Calculations on HfSb<sub>2</sub> (P4/nmm) with HSE yield a density of states within about 0.4 eV of the Fermi energy of 0.290 states/eV per atom. Calculations on W<sub>2</sub>IrPt<sub>5</sub> (Amm2) with GGA-PBEsol yield a density of states within about 0.4 eV of the Fermi energy of 0.694 states/eV per atom.